Calculated properties

| Formula | Symmetry | Theory | Result |
|---|---|---|---|
| Hf2Zr3TiN6 | C2/m | r²SCAN | real relative permittivity (n² − k²) at 633 nm -13; imaginary part of the dielectric function at 633 nm 3.0 |
| orthorhombic BiMnO₄ | Cmcm | r2SCAN+U | average atomic basin volume of bismuth from Bader analysis 17.6 Å³; average atomic basin volume of manganese from Bader analysis 7.9 Å³; average atomic basin volume of oxygen from Bader analysis 15.4 Å³ |
| NbNi2TeSe2 | P21/m | r2SCAN+rVV10 | mean atomic volume 21.1 Å^3/atom |
| orthorhombic CaYSi₃ | Cmcm | r²SCAN | real relative permittivity (n² − k²) at 633 nm -3.4; imaginary part of the dielectric function at 633 nm 16 |
| Rh2Zn13 | P-1 | r²SCAN | product of resistivity and electron mean free path along the least favourable axis 19.6 ×10⁻¹⁶ Ω m² |
| cubic Zr₄Pt₂N | Fd3̄m | r²SCAN | unscreened Drude plasma energy 1.01 eV; lowest plasmon frequency 14.43 eV; solar absorptivity of the opaque material 47 %; luminous transmittance T_lum for a 10 nm thin film 30 %; absorptive part ε2 of the interband dielectric function averaged from 800 to 2500 nm 41 |
| monoclinic SrCr(PO₄)₂ | C2/m | r2SCAN with spin–orbit coupling | magnetocrystalline anisotropy K 0.16 MJ/m³; magnetocrystalline anisotropy (MCA) 0.15 meV per magnetic atom; net spin magnetization 0.16 T |
| triclinic Pu₂BrCl₈ | P1̄ | r2SCAN+rVV10 | average atomic basin volume of plutonium from Bader analysis 18.0 Å³; average atomic basin volume of bromine from Bader analysis 30.7 Å³; average atomic basin volume of chlorine from Bader analysis 30.7 Å³ |
| orthorhombic ordered Ta₀.₂₅Nb₀.₇₅C | Cmmm | r²SCAN | mean atomic volume 11.2 Å^3/atom |
| LaMg2P2 | P-3m1 | r²SCAN | bulk modulus B0 73 GPa |
| orthorhombic YMoC₂ | Pnma | r²SCAN | Y 4d contribution to N(EF) in states per eV per Y atom 0.29; Mo 4d contribution to N(EF) in states per eV per Mo atom 0.61; C 2p contribution to N(EF) in states per eV per C atom 0.19 |
| KLaPuCl6 | P-31c | r2SCAN+U | depth of the other spin channel's band edge below the valence band maximum 4.75 eV; absolute difference between majority- and minority-spin CBM energies 0.08 eV |